DFT (r2SCAN) run on P2 Rh5 Y2 in P4/mmm, #123 finished: hyperbolic spectral bandwidth Δ(ħω) = 0.00 eV, average interband ε₂ between 800 and 2500 nm = 40
DFT (r2SCAN) run on Co1 Ir3 Sc2 Si4 in P-4m2, #115 finished: hyperbolic spectral bandwidth Δ(ħω) = 0.00 eV, average interband ε₂ between 800 and 2500 nm = 40
DFT (r2SCAN) run on Hg2 Ho1 in P6/mmm, #191 finished: hyperbolic spectral bandwidth Δ(ħω) = 0.00 eV, average interband ε₂ between 800 and 2500 nm = 20
DFT (r2SCAN) run on Ge1 Mg4 Rh1 in C2/c, #15 finished: hyperbolic spectral bandwidth Δ(ħω) = 0.00 eV, average interband ε₂ between 800 and 2500 nm = 30
DFT (r2SCAN) run on Cu10 In1 La1 in Pmmm, #47 finished: hyperbolic spectral bandwidth Δ(ħω) = 0.00 eV, average interband ε₂ between 800 and 2500 nm = 54
r2SCAN+rVV10 run on Bi3 Ca1 In2 in C2/c, #15 finished: hyperbolic spectral bandwidth Δ(ħω) = 0.00 eV, average interband ε₂ between 800 and 2500 nm = 75
DFT (r2SCAN) run on Pd4 Sb3 Sr2 Zn1 in P-4m2, #115 finished: hyperbolic spectral bandwidth Δ(ħω) = 0.00 eV, average interband ε₂ between 800 and 2500 nm = 24
r2SCAN+rVV10 run on K1 Se6 Zr2 in Immm, #71 finished: hyperbolic spectral bandwidth Δ(ħω) = 1.60 eV, average interband ε₂ between 800 and 2500 nm = 0.62
DFT (r2SCAN) run on Zn2Ga4Sn in C2/m finished: hyperbolic spectral bandwidth Δ(ħω) = 0.00 eV, average interband ε₂ between 800 and 2500 nm = 108
DFT (r2SCAN) run on Ir2 Mg1 Rh1 Y3 Zn2 in Amm2, #38 finished: hyperbolic spectral bandwidth Δ(ħω) = 0.00 eV, average interband ε₂ between 800 and 2500 nm = 39
DFT (r2SCAN) run on Ag1 Sc4 in I4/mmm, #139 finished: hyperbolic spectral bandwidth Δ(ħω) = 0.00 eV, average interband ε₂ between 800 and 2500 nm = 29
DFT (r2SCAN) run on Cr1 Ru3 Sc2 in P6₃/mmc, #194 finished: hyperbolic spectral bandwidth Δ(ħω) = 0.00 eV, average interband ε₂ between 800 and 2500 nm = 61
DFT (r2SCAN) run on Au1 Pd3 Sc4 in R-3m, #166 finished: hyperbolic spectral bandwidth Δ(ħω) = 0.00 eV, average interband ε₂ between 800 and 2500 nm = 10
DFT (r2SCAN) run on YbCuPb in P63/mmc finished: hyperbolic spectral bandwidth Δ(ħω) = 0.00 eV, average interband ε₂ between 800 and 2500 nm = 27
DFT (r2SCAN) run on Hf1 Ir6 Y5 in Cmmm, #65 finished: hyperbolic spectral bandwidth Δ(ħω) = 0.00 eV, average interband ε₂ between 800 and 2500 nm = 43
DFT (r2SCAN) run on TiCuAg in P4/nmm finished: hyperbolic spectral bandwidth Δ(ħω) = 0.00 eV, average interband ε₂ between 800 and 2500 nm = 50
DFT (r2SCAN) run on SrIrAl2 in Cmcm finished: hyperbolic spectral bandwidth Δ(ħω) = 0.00 eV, average interband ε₂ between 800 and 2500 nm = 30
DFT (r2SCAN) run on Ga1 Ge3 La2 Ni4 in P-4m2, #115 finished: hyperbolic spectral bandwidth Δ(ħω) = 0.00 eV, average interband ε₂ between 800 and 2500 nm = 30
DFT (r2SCAN) run on Ca1 P2 Pd5 Y1 in P4/mmm, #123 finished: hyperbolic spectral bandwidth Δ(ħω) = 0.03 eV, average interband ε₂ between 800 and 2500 nm = 37
DFT (r2SCAN) run on Ca2Pt9Ga6 in P6/mmm finished: hyperbolic spectral bandwidth Δ(ħω) = 0.00 eV, average interband ε₂ between 800 and 2500 nm = 21
DFT (r2SCAN) run on Ga1 Ni3 Zn2 in P-3m1, #164 finished: hyperbolic spectral bandwidth Δ(ħω) = 0.00 eV, average interband ε₂ between 800 and 2500 nm = 12
DFT (r2SCAN) run on SrMgZnAl2 in Imm2 finished: hyperbolic spectral bandwidth Δ(ħω) = 0.00 eV, average interband ε₂ between 800 and 2500 nm = 19
DFT (r2SCAN) run on Al4 La1 Pd6 in P-6m2, #187 finished: hyperbolic spectral bandwidth Δ(ħω) = 0.00 eV, average interband ε₂ between 800 and 2500 nm = 38
DFT (r2SCAN) run on Au2 Sn1 Sr1 in Pnma, #62 finished: hyperbolic spectral bandwidth Δ(ħω) = 0.00 eV, average interband ε₂ between 800 and 2500 nm = 32
DFT (r2SCAN) run on MgCu5Al7 in Imm2 finished: hyperbolic spectral bandwidth Δ(ħω) = 0.00 eV, average interband ε₂ between 800 and 2500 nm = 62
DFT (r2SCAN) run on Mg1 Pt1 Zr2 in P4mm, #99 finished: hyperbolic spectral bandwidth Δ(ħω) = 0.00 eV, average interband ε₂ between 800 and 2500 nm = 38
DFT (r2SCAN) run on Bi5 Ca3 Pd6 in Immm, #71 finished: hyperbolic spectral bandwidth Δ(ħω) = 0.00 eV, average interband ε₂ between 800 and 2500 nm = 34
DFT (r2SCAN) run on HfNbMo14 in Cmmm finished: hyperbolic spectral bandwidth Δ(ħω) = 0.00 eV, average interband ε₂ between 800 and 2500 nm = 36
DFT (r2SCAN) run on Mg4 Pd2 Sr1 in P4₂/mnm, #136 finished: hyperbolic spectral bandwidth Δ(ħω) = 0.00 eV, average interband ε₂ between 800 and 2500 nm = 35
DFT (r2SCAN) run on Ga4 Pt1 Ru2 in I4/mmm, #139 finished: hyperbolic spectral bandwidth Δ(ħω) = 0.00 eV, average interband ε₂ between 800 and 2500 nm = 33
DFT (r2SCAN) run on Ti3S in I-4 finished: hyperbolic spectral bandwidth Δ(ħω) = 0.00 eV, average interband ε₂ between 800 and 2500 nm = 44
DFT (r2SCAN) run on Ca5 Cu2 Zn1 in I4/mcm, #140 finished: hyperbolic spectral bandwidth Δ(ħω) = 0.00 eV, average interband ε₂ between 800 and 2500 nm = 36